Calculated properties

HfO$_2$($\bar{1}$11) (monoclinic, fluorinated, F coverage 18.3 nm⁻²), C atom (bonded to H and 2 C; one of 3 alike) of intact adsorbed MgCp2, adsorbed at an areal density of 0.76/nm² by r²SCAN ΔSCF on r²SCAN+rVV10 geometries (remark: not checked against measurements; the surface is metastable, as it has a lower form; partly dissociated, with a bond stretched by over 18%; a bond of the surface opens) → initial-state C 1s core-level binding-energy shift (reference: C bonded to H, 2 C and Mg in gaseous MgCp2) 2.24 eV
bare Ge(100), with buckled dimers (p(2×2)), band of the Hf-N stretch of N bonded to two C and Hf (mixed with the rock of CH3 bonded to N; symmetric N-C stretch of CH3 bonded to N; one mode per cell) at the reacting site after the step Hf(NMe2)4 → Hf(NMe2)3* + NMe2*, 1.3 nm² cell by rev-vdW-DF2 (remark: the product may have lower forms) → harmonic frequency 536 1/cm
Nb$_2$N [P$\bar{3}$1m, trigonal], Ge diffusion by exchange with a vacancy, substituting for Nb, as a complex with a vacant Nb site by DFT-r2SCAN (remark: not checked against measurements) → impurity–vacancy binding energy (positive if attractive) 0.90 eV
bare C54-TiSi2(001), surface Ti atom (bonded to 6 Si, and to O of the adsorbate; level with the adsorbate-free surface's top heavy atom) beside reacted SOCl2 (split into S (on Si and Ti), O (on Si and Ti) and 2 × Cl (on Ti)), coverage 0.64 per nm² by RPBE ΔSCF on r²SCAN+rVV10 geometries (remark: its lab check passed, but had no case like this; the thin slab distorts; the surface is metastable, as it has a lower form; other products may be lower) → Ti 2p3/2 chemical shift referenced to the substrate's own Ti 2p3/2 line 0.77 eV
hydrogen at an interstitial site near the junction of orthorhombic-phase HfO$_2$(100) and amorphous SiO$_2$, depth of 0.7 Å in amorphous SiO$_2$ from interface 1, 1 O neighbor(s) in charge state +1, 1 Si neighbor(s) in charge state -1 by DFT-HSE06 (remark: one site in one model) → net spin magnetic moment in charge state -1 0.00 μ_B, minimum bond length at the H atom (H–Si bond), charge state -1 1.480 Å, intrinsic atomic orbital charge, H atom, q = -1 -0.16 e
aqueous conversion of [Mn(C2H7NO)(OH)(H2O)3]⁺ (octahedral, sextet, ligand bound by 1 alcohol OH and 1 amine N, protonated at coordinated alcohol O) to [Mn(C2H7NO)(OH)(H2O)2]⁺ (trigonal bipyramidal, sextet, ligand bound by 1 alcohol OH and 1 amine N, protonated at coordinated alcohol O), balanced by liquid water; ligand, in any protonation state: ethanolamine by LC-ωPBE-D3(BJ)/SMD//B3LYP-D4 with no outer waters (remark: not checked against measurements) → standard Gibbs energy change (ΔG°, 25 °C) -6.6 kJ/mol
bare NiSi(010), in the setting Pnma, whose b is the shortest axis, surface Ni atom (bonded to 4 Si, and to I and Ti of the adsorbate; 0.2 Å above the adsorbate-free surface's top heavy atom) beside intact adsorbed TiI4, coverage 0.89 per nm² by r²SCAN on r²SCAN+rVV10 geometries (remark: the thin slab distorts; the surface is metastable, as it has a lower form; partly dissociated, with a bond stretched by over 18%; at best metastable, as a reacted form is lower) → ground-state q$_{Bader}$(Ni) -0.52 e, final-state partial charge on Ni from Bader analysis, including the charge of the core hole -0.12 e
VSi$_2$ [P6$_2$22, hexagonal], free-standing (10$\bar{1}$1) slab, 1.07 nm thick,, atomic layers: 23, termination: Si on both faces, as-cut spacing to next Si layer: 0.60 Å, temperature: 300 K, transport direction: [11$\bar{2}$$\bar{3}$] by PBEsol on rescaled r²SCAN geometries (remark: not checked against measurements; functionals differ widely on its moments) → width-normalised ballistic conductance for a chemical potential shift of -0.2 eV 3.39 G₀/nm, width-normalised ballistic conductance for a chemical potential shift of -0.1 eV 3.92 G₀/nm, width-normalised ballistic conductance for a chemical potential shift of +0.1 eV 2.38 G₀/nm, width-normalised ballistic conductance for a chemical potential shift of +0.2 eV 3.73 G₀/nm
Si-Si oxidation in SiH(SiH$_3$)$_2$-SiH$_3$ (Si cluster model) by aqueous H$_2$O$_2$ + HCl, concerted oxidation pathway, 3 extra explicit waters, 1 mol L⁻¹ pre-associated etchant by ωB97M-V/SMD//B3LYP-D4 (remark: this method missed its lab check) → electronic energy of the transition state relative to the separated reactants (2 Si-O bonds form, Si-Si breaks, O-O breaks and 2 H transfers) 88.5 kJ/mol
Ru(0001)/amorphous SiO$_2$/Ru(0001) with an excess of 1.1 O atoms nm⁻², interstitial O (3.5 Å into the electrode from the electrode's outer plane; nearest its centre are O at 0.0 Å, Ru at 1.9 Å and Ru at 1.9 Å) in a stack by PBEsol on r²SCAN geometries (remark: atoms' shifts narrowly missed their lab check; one small model of the interface) → initial-state Ru 3d core-level shift (CLS) in binding energy due to the defect for a single atom at 1.9 Å from its centre (lower in value of 2 inequivalent sites there) 0.14 eV, defect-induced Ru 3d BE shift without final-state effects (mean of 3 atoms 1.9 Å from the defect center, higher signed value of the 2 site types there) 0.25 eV, defect-induced initial-state ΔE$_B$(Ru 3d) for one atom at a distance of 2.9 Å from the defect center 0.00 eV, defect-induced ΔE$_B$(Ru 3d) (initial state, averaged over 6 atoms 3.1 Å from the defect center) -0.05 eV, defect-induced ΔE$_B$(Ru 3d) (initial state, averaged over 3 atoms 3.2 Å from the defect center) -0.05 eV, defect-induced ΔE$_B$(Ru 3d) (initial state, averaged over 2 atoms 4.0 Å from the defect center) 0.07 eV
β-Si3N4 [P63/m], interstitial Rh, charge +2, spin 1/2, about Ci symmetry by DFT-HSE06 → total nitrogen spin population 0.21 electrons, total rhodium spin population 0.78 electrons, total silicon spin population 0.00 electrons
amorphous multicomponent oxide with In, Ga and Zn cations in a mole ratio of 1:1:2, Zn atom (bonded to 4 O at 1.93 to 2.04 Å), defect-free, melt-quenched sample 7 by DFT-r2SCAN (remark: such values missed their lab check; a learned potential made the glass) → zinc-67 quadrupolar coupling C_Q -9.7 MHz, EFG asymmetry parameter η 0.86
SiH$_3$ on the Si-terminated RhSi(011) surface (MnP type, axes b < a < c) with a precoverage of 8.8 Cl per nm², 1.58 nm² of surface per periodic cell by r²SCAN+rVV10//rev-vdW-DF2 (remark: the same calculation in rev-vdW-DF2 missed its lab check on clean surfaces) → formation energy referenced to gas-phase SiH$_4$ and H$_2$ -1.01 eV
product adduct of the vapor-phase abstraction step NiCl$_2$ + SiCl$_3$ → NiCl + SiCl$_4$, spin multiplicity 2 by PW6B95-D3(BJ)//ωB97X-D3(BJ) (remark: not checked against measurements) → enthalpy minus the summed enthalpies of the isolated reactants, all at 298 K -186.8 kJ/mol
bare Rh(111), band of the symmetric Rh-N stretch of NH bonded to N and two Rh (mixed with the skeletal bend at NH bonded to N and two Rh; skeletal bend at Rh bonded to N and 9 Rh; one mode per cell) at the reacting site after the step N2H4 → NHNH2* + H* (N2H4 dissociates at a bond to H), 1.0 nm² cell by rev-vdW-DF2 (remark: such values missed their lab check in r2SCAN+rVV10; the product may have lower forms) → harmonic frequency 490 1/cm
gas-phase ligand-exchange reaction TaBr$_5$ + SiH$_2$I$_2$ → TaBr$_4$I + SiH$_2$BrI by transition-state theory with Eckart tunneling on r²SCAN-D4//ωB97X-D3(BJ) (remark: not checked against measurements) → log10 rate constant (cm3 molecule-1 s-1, 100 °C, high-P limit) -26.1, log10 rate constant (cm3 molecule-1 s-1, 200 °C, high-P limit) -23.9, log10 rate constant (cm3 molecule-1 s-1, 300 °C, high-P limit) -22.5, log10 rate constant (cm3 molecule-1 s-1, 400 °C, high-P limit) -21.5
polar orthorhombic (Pca21) Hf0.5Zr0.5O2 with Sr on 3.12% of the cation sites, compensating vacancies on 1.56% of the O sites and uncompensated vacancies on 1.56% of the O sites, stress-free, one quasi-random Zr16Hf15SrO62 cell, single domain, axis 1 the long one and 3 along the polarization as counted from fluorite by r²SCAN+rVV10 → clamped-ion term e33^(0) 0.60 C/m2, internal-strain part of the piezoelectric stress constant e33 -1.68 C/m2, clamped-ion elastic constant C33 427 GPa
reaction Si2H6* + Cl* → SiH3SiH2* + HCl* on Ni-terminated δ-Ni2Si(100) (axes b < a < c) precovered with 5.7 Cl per nm², 1.05 nm² of surface per periodic cell by harmonic transition-state theory on r²SCAN+rVV10//rev-vdW-DF2 (remark: the same calculation in rev-vdW-DF2 missed its lab check on clean surfaces' barriers; the layer rearranges into a higher form than its reference, and a lower one may exist; it may split as it lands) → log₁₀(k$_1$/s⁻¹), forward step, per site with θ = 1 for each adsorbed reactant, T = 200 °C -4.4, log₁₀(k$_1$/s⁻¹), forward step, per site with θ = 1 for each adsorbed reactant, T = 300 °C -1.3, log₁₀(k$_1$/s⁻¹), forward step, per site with θ = 1 for each adsorbed reactant, T = 400 °C 0.9
amorphous In-Ga-Zn oxide (In:Ga:Zn = 2:1:3), In atom (with a share of the trapped electrons; neighbours O at 2.18, 2.20, 2.27 and 2.34 Å; nearest metal Zn at 2.80 Å; 4.44 Å from the defect) at interstitial H (charge -1; as a hydroxyl; nearest metals Zn at 2.3 Å, Zn at 2.3 Å, Zn at 2.5 Å, Zn at 2.6 Å and Zn at 2.8 Å) by HSE06 on r²SCAN geometries (remark: such values missed their lab check, which had only other elements; a learned potential made the glass; metals trap two of the electrons, and in HSE06 such forms are almost never as stable as charge +1; includes a lasting rearrangement of the glass) → ¹¹⁵In nuclear quadrupole coupling constant (C_Q) -219 MHz, EFG asymmetry parameter η 0.26
N_O near the a-HfO$_2$/a-InGa$_3$Zn$_2$O$_8$ interface, interface 1, depth 1.9 Å into a-HfO$_2$, CN(Hf) = 3, CN(Zn) = 1 by DFT-HSE06 (remark: one site in one model; includes a wider rearrangement of the stack; not converged with the cell's size; this method missed its lab check; includes rebonding) → mass-weighted structural difference between the equilibrium geometries in charge states +4 and -1 41.3 amu^½ Å
electron-induced cleavage of a free TiCl$_4$(AsH$_3$) molecule into neutral TiCl$_4$, the AsH$_3$⁺ fragment ion and 2 outgoing electrons by CCSD(T)//ωB97X-D3(BJ) (remark: not checked against measurements; some of this molecule's thresholds have a large triples correction) → thermochemical threshold at 0 K 9.71 eV
corundum (Al$_2$O$_3$), substitutional F impurity at the O site complexed with a substitutional Hf impurity at the Al site, charge -1, spin 1/2, about C1 symmetry, nucleus: Al with 5 O at 1.89 to 2.05 Å, 3.05 Å from the atom with the most spin by DD-PBE0 on HSE06 geometries → e²qQ/h of ²⁷Al -10.0 MHz, integrated spin magnetization in the atom's Voronoi volume -0.009 electrons
fourth intermediate in the aqueous cleavage of the Si-N bond of SiF3-N(SiH3)2 (a cluster model of silicon nitride) by H2O2 (keeping its O-O bond), 3 further explicit waters, etchant at 1 mol/L, associative path; at this point: adduct by ωB97M-V/SMD//B3LYP-D4 → Wiberg index of the scissile Si–N bond to the leaving group 0.43, central Si atomic charge (IAO) 1.92 e, leaving N atom charge (IAO) -1.09 e
amorphous multicomponent oxide with In, Ga and Zn cations in a mole ratio of 4:2:3, In atom (neighbours O at 2.11, 2.11, 2.19 and 2.29 Å; nearest metal Zn at 3.28 Å; 2.32 Å from the defect) with the most spin in its sphere at an O vacancy holding one H (charge 0; as H on metal; the missing O was bonded to 3 In; nearest metals In at 2.1 Å, In at 2.2 Å, In at 2.3 Å, Ga at 3.0 Å and Zn at 3.4 Å) by DFT-r2SCAN (remark: not checked against measurements; a learned potential made the glass; it may ionize in a larger cell; this method's Ga and In couplings were 30 to 70% too small in two measured radicals; the isotropic part lacks core polarization; this form is never the stable one in HSE06) → ¹¹⁵In isotropic hyperfine coupling constant 5619 MHz, principal ¹¹⁵In hyperfine coupling constant of least magnitude 5570 MHz, middle eigenvalue of the In-115 hyperfine matrix (ordered by magnitude) 5583 MHz, largest-magnitude eigenvalue of the In-115 hyperfine matrix 5704 MHz
an O vacancy holding one H in amorphous In-Mg oxide (In:Mg = 5:1), mean over sites by DD-PBE0 + transition-state theory with r²SCAN prefactors (remark: a learned potential made the glass; not checked against measurements; in r2SCAN it would probably ionise first at some sites) → log10 of the hop rate (s⁻¹) for the lowest-barrier H jump between metal atoms, charge state +1, 100 °C -3.9, log10 of the hop rate (s⁻¹) for the lowest-barrier H jump between metal atoms, charge state +1, 250 °C 0.9, log10 of the hop rate (s⁻¹) for the lowest-barrier H jump between metal atoms, charge state +1, 400 °C 3.5
CH$_2$C(C)CC on the Al/Ru-terminated (110) surface of RuAl by rev-vdW-DF2 → net adsorbate charge (Bader partitioning of the electron density) -1.73 e, adsorption-induced work function shift Δφ for a surface area of 1.01 nm² per adsorbate -0.10 eV, highest adsorbate normal-mode frequency (harmonic approximation) 3126 1/cm
gas-phase ligand-exchange reaction BBr$_3$ + Al(CH$_3$)$_2$Cl → BBr$_2$Cl + Al(CH$_3$)$_2$Br by r²SCAN-D4//ωB97X-D3(BJ) (remark: not checked against measurements) → ΔH of reaction at 298 K -9.8 kJ/mol
clean (0001) surface of cobalt, C atom (bonded to 3 H and Ga, and to Co of the surface) of intact adsorbed GaMe3, adsorbed at an areal density of 1.19/nm² by RPBE ΔSCF on r²SCAN+rVV10 geometries (remark: its lab check passed, but had no case like this; at best metastable, as a reacted form is lower) → C 1s core-level binding energy relative to E$_F$ (calibrated against one experimental peak) 283.09 eV
otherwise H-covered Si(001)-2×1, band of the Ge-Si stretch of SiH3 bonded to Ge (one mode per cell) at the reacting site after the step Si2H6(g) → SiH3* + SiH3* (at neighbouring atoms of two dimers in one row (bare Si and bare Ge)), 2.4 nm² cell by r²SCAN+rVV10 (remark: the product may have lower forms) → mean length of the bonds involved in the stretch 2.373 Å, Cartesian interatomic force constant along the bond 8.5 eV/Å²
Sc-substituted rutile TiO$_2$ (8-f.u. supercell, 2 Sc_Ti, 1 oxygen vacancy), (110) film commensurately strained to a SnO$_2$ substrate, minimum-energy configuration among those examined, Cm symmetry, ideal rutile axes ordered a ≤ b by DFT (LDA) (remark: not checked against measurements; for one orientation of the dopants; the film keeps a shear from its dopants' order; undoped rutile TiO2 comes out much too soft; includes local shifts around the defects) → ionic dipole moment per unit volume from formal charges 0.9 μC/cm2
bare h-La$_2$O$_3$(0001), Hf atom (bonded to 4 Cl, and to O of the surface) of intact adsorbed HfCl4, adsorbed at an areal density of 0.83/nm² by PBEsol ΔSCF on r²SCAN+rVV10 geometries (remark: its lab check passed, but had no case like this; its calibration, in a metal, may not carry over; a little less sure, as it converged slowly; less sure for a transition metal in a compound) → Hf 4f7/2 binding energy (referenced to the vacuum level of the adsorbate-free surface, calibrated to one measured line) 21.21 eV
gas-phase reaction VCl3(SH) → VCl3 + SH by a collision-limit estimate on CCSD(T)//PBE0-D3(BJ) (remark: not checked against measurements; the program warned about an electronic state) → common logarithm of an upper bound on the high-pressure-limit rate constant in s⁻¹ at 200 °C -7.8, common logarithm of an upper bound on the high-pressure-limit rate constant in s⁻¹ at 300 °C -3.4, common logarithm of an upper bound on the high-pressure-limit rate constant in s⁻¹ at 400 °C -0.4